Calculated properties

r2SCAN meta-GGA predicts that Ra2PtH6 (space group Cmce, no. 64) has a Pt 5d PDOS per atom integrated over occupied states of 9.1, a DOS-weighted average of E − E_VBM over occupied Pt 5d states of -2.01 eV, a H 1s PDOS per atom integrated over occupied states of 1.5 and a DOS-weighted average of E − E_VBM over occupied H 1s states of -2.28 eV.
r²SCAN+rVV10 predicts that C10H20MgO12 (space group P-1, no. 2) has a H 1s PDOS per atom integrated over occupied states of 0.5, a DOS-weighted average of E − E_VBM over occupied H 1s states of -7.21 eV, a C 2p PDOS per atom integrated over occupied states of 2.5, a DOS-weighted average of E − E_VBM over occupied C 2p states of -5.67 eV, an O 2p PDOS per atom integrated over occupied states of 4.8 and a DOS-weighted average of E − E_VBM over occupied O 2p states of -4.92 eV.
r²SCAN+U predicts that Na2CaPuCl8 (space group P2/m, no. 10) has a Pu 6d PDOS per atom integrated over occupied states of 2.2, a Pu 5f PDOS per atom integrated over occupied states of 4.8, a DOS-weighted average of E − E_VBM over occupied Pu 5f states of -2.07 eV, a Cl 3p PDOS per atom integrated over occupied states of 5.5 and a DOS-weighted average of E − E_VBM over occupied Cl 3p states of -1.55 eV.
r2SCAN meta-GGA predicts that NaYSiS4 (space group P21, no. 4) has an Y 4d PDOS per atom integrated over occupied states of 1.7, a Si 3p PDOS per atom integrated over occupied states of 2.2, a S 3p PDOS per atom integrated over occupied states of 4.8 and a DOS-weighted average of E − E_VBM over occupied S 3p states of -1.90 eV.